1. Ce3 N6 Pm2 Pr1 [C2/m]: r²SCAN mean Bader atomic volume of cerium 17.7 Å³, mean Bader atomic volume of praseodymium 18.6 Å³, mean Bader atomic volume of promethium 17.4 Å³, mean Bader atomic volume of nitrogen 15.3 Å³
2. Hg1 O4 Pu1 [P2_1/c]: r²SCAN+U mean Bader atomic volume of mercury 23.7 Å³, mean Bader atomic volume of plutonium 14.5 Å³, mean Bader atomic volume of oxygen 15.3 Å³
3. Nb2 Si1 V3 [R-3m]: r²SCAN mean Bader atomic volume of niobium 16.4 Å³, mean Bader atomic volume of vanadium 12.5 Å³, mean Bader atomic volume of silicon 17.7 Å³
4. Ag2 Ba1 F8 Pb1 [I-4]: r²SCAN mean Bader atomic volume of silver 22.2 Å³, mean Bader atomic volume of barium 24.0 Å³, mean Bader atomic volume of lead 12.3 Å³, mean Bader atomic volume of fluorine 14.4 Å³
5. Ba8ZrTi7O24 [I4mm]: r²SCAN mean Bader atomic volume of barium 20.7 Å³, mean Bader atomic volume of zirconium 9.8 Å³, mean Bader atomic volume of titanium 7.1 Å³, mean Bader atomic volume of oxygen 12.6 Å³
6. As6 C1 Ca10 O27 [P1]: r²SCAN mean Bader atomic volume of calcium 12.2 Å³, mean Bader atomic volume of carbon 2.6 Å³, mean Bader atomic volume of arsenic 7.5 Å³, mean Bader atomic volume of oxygen 15.2 Å³
7. Au1 Ga3 Sr2 Zn4 [P-4m2]: r²SCAN mean Bader atomic volume of strontium 19.1 Å³, mean Bader atomic volume of gold 26.2 Å³, mean Bader atomic volume of zinc 18.5 Å³, mean Bader atomic volume of gallium 22.1 Å³
8. YAg6Si2 [P4/mmm]: r²SCAN mean Bader atomic volume of yttrium 16.0 Å³, mean Bader atomic volume of silver 18.1 Å³, mean Bader atomic volume of silicon 18.5 Å³